Calculated properties

Cs2SnCl4Br2 (100) [I4/mmm] (7.5 Å thick) was studied in HSEsol, where its calculated VBM–CBM gap equals 3.73 eV.
Within PBEsol+DMFT, the (100) surface of TaCo4Al3 [I4/mmm] (4.1 Å film) is found to have a long-time d-shell moment in the paramagnet (maximum over sites) of 0.339 μ_B, a maximum equal-time d-shell moment of 1.441 μ_B and a quasi-particle mass in units of the bare band mass of 1.495.
Cs3TaO4 (100) [I-42m] (15.3 Å thick) was studied in GGA-PBEsol, where its IP equals 4.68 eV.
Within r2SCAN+rVV10, Al2Te5 [Cmc21] (remark: doubtful) is found to have an orientationally averaged effective hole mass (harmonic average) of 0.518 mₑ.
A neutral vacant iron site (Va_Fe) (next to 4 Al and 4 Fe) in MnFe2Al [F-43m] (32 atoms/cell) was studied in GGA-PBEsol (remark: doubtful), where its average DOS within approximately ±0.4 eV of the Fermi level equals 0.893 states/eV per atom, its spin polarisation of the electronic states near the Fermi level equals 9.63 %, its total spin moment per cell equals 13.89 μ_B and its maximum local spin moment equals 2.289 μ_B.
Ti6CoRu7Al2 [C2] was studied in r²SCAN, where its volume per atom equals 13.9 Å³/atom.
Within GGA-PBEsol, Pd2InAl (110) [P4/mmm] (8.6 Å thick) is found to have an average DOS within approximately ±0.2 eV of the Fermi level of 0.354 states/eV per atom.
The (110) surface of Y3Zn2Ga [P4/mmm] (9.9 Å film) was studied in r²SCAN, where its electron work function equals 3.63 eV.
Within r²SCAN, Ni6ZnCdO14 [R3] (remark: doubtful) is found to have an orientationally averaged effective hole mass (harmonic average) of 7.294 mₑ.
Within GGA-PBEsol, MgCu2SiS2Te2 [Fmm2] is found to have an arithmetic mean of the Voigt and Reuss shear moduli of 23.52 GPa, a modulus of elasticity (Hill average) of 62.84 GPa, a Γ-point frequency of the computational cell's topmost phonon branch of 432.2 cm-1, a Poisson's ratio (Hill) of 0.336, a polycrystalline longitudinal sound velocity of 4.518 km/s and a transverse sound velocity v_t of the polycrystalline aggregate of 2.246 km/s.
Within WC, IrZn2Ge (0001) [P6_3/mmc] (16.4 Å thick) is found to have an average DOS within approximately ±0.2 eV of the Fermi level of 0.206 states/eV per atom.
A (10-10) film of Rb2LiCrI6 (about 14 Å thick (on the ordered crystal's own axes), with Cl for the outermost I) was studied in GGA-PBEsol, where its IP equals 5.16 eV.
An indium dopant on a silicon site (In_Si) in Ta2Si [I4/mcm] (doped with 12.5% indium) was studied in r2SCAN+SOC, where its average DOS within approximately ±0.4 eV of the Fermi level equals 0.506 states/eV per atom.
YSc5P6 [C2/m] was studied in PET-MAD-S 1.6 (machine-learned potential), where its volume per atom equals 19.5 Å³/atom.
CoCu2Al4 (010) [Cm] (4.1 Å thick) was studied in HISS, where its average DOS within approximately ±0.2 eV of the Fermi level equals 0.254 states/eV per atom and its maximum local spin moment equals 1.744 μ_B.
Within HSE, Cs2GeF2Cl4 (100) [I4/mmm] (7.0 Å thick) is found to have a mean nearest-neighbour distance of 2.330 Å, a geometric slab thickness excluding atomic radii of 6.277 Å and a smallest interatomic separation of 1.794 Å.
Cs2MoOCl5 (100) [I4mm] (7.2 Å thick) was studied in HSE, where its net magnetic moment μ equals 0.11 μB/atom.
Within GGA-PBEsol, the neutral indium self-interstitial (In_i) in Y6RhIn2 [P-62m] (27-atom supercell, elemental reference states) is found to have an energy of formation of 0.31 eV.
A tantalum dopant on a molybdenum site (Ta_Mo) (site 2 of 2) in WMo2VSe8 [P3m1] (sublattice concentration 1/6) was studied in r2SCAN+rVV10, where its average DOS within approximately ±0.4 eV of the Fermi level equals 0.201 states/eV per atom, its spin polarisation of the electronic states near the Fermi level equals -4.62 %, its total spin moment per cell equals 2.965 μ_B and its maximum local spin moment equals 1.100 μ_B.
The (11-20) surface of ScCuOS [R-3m] (9.0 Å film) was studied in HISS, where its calculated VBM–CBM gap equals 2.63 eV.
Within GGA-PBEsol, a bismuth dopant on an indium site (Bi_In) in Ba9In4N [P-1] (sublattice concentration 1/8) is found to have an average DOS within approximately ±0.4 eV of the Fermi level of 0.922 states/eV per atom.
Within MACE-MPA-0 (machine-learned potential), the (10-11) surface of BaGa2Ge2 [P-3m1] (10.0 Å film) is found to have a surface energy γ of 0.41 J m⁻².
Within MACE-MPA-0 (machine-learned potential), Bi2SO6 [C2/c] is found to have a volume per atom of 13.1 Å³/atom.
Within r²SCAN, ε1-Cu3Ge (100) (8.3 Å thick) is found to have a mean nearest-neighbour distance of 2.545 Å, a geometric slab thickness excluding atomic radii of 6.455 Å and a smallest interatomic separation of 2.510 Å.
SrPdAl3 (100) [I4mm] (13.0 Å thick) was studied in r2SCAN+rVV10 (remark: doubtful), where its average DOS within approximately ±0.2 eV of the Fermi level equals 0.473 states/eV per atom.
Within HSE06+D3, an ultrathin sheet of SnPt2O6 [C2/m] (2 ML) is found to have an energy of cleavage of 0.40 J m⁻².
Within r2SCAN+D3(BJ)-ATM, an yttrium dopant on a tantalum site (Y_Ta) in rhombohedral Ba2BiTaO6 (sublattice concentration 1/4) is found to have a ΔE_sub of 2.60 eV.
Within optB88-vdW, neutral platinum on the magnesium site (Pt_Mg) in MgPt2In [I4/mmm] (32-atom supercell, elemental reference states) (remark: doubtful: it includes the strain energy of another functional's geometry) is found to have an energy of formation of 1.05 eV.
Within r²SCAN, a magnesium dopant on a silver site (Mg_Ag) (next to 12 Ag) in Ag3Cu2 [R-3m] (sublattice concentration 1/21) is found to have an average DOS within approximately ±0.4 eV of the Fermi level of 0.282 states/eV per atom.
Gd substituting for Ta (site 2 of 2) in 4Hb-TaS2 [P63/mmc] (6.25% Gd) was studied in rVV10, where its average DOS within approximately ±0.4 eV of the Fermi level equals 0.513 states/eV per atom and its maximum local spin moment equals 6.930 μ_B.
Within r²SCAN, a neutral vacant aluminum site (Va_Al) in AuCu3Al2 [C2/c] (48 atoms/cell) is found to have an average outward relaxation of the first-neighbor shell around the defect of -0.034 Å and a largest displacement of a host atom of 0.137 Å.
Neutral silver on the copper site (Ag_Cu) in AgCu4Sn [F-43m] (24-atom supercell, elemental reference states) was studied in r²SCAN, where its energy of formation equals 0.53 eV.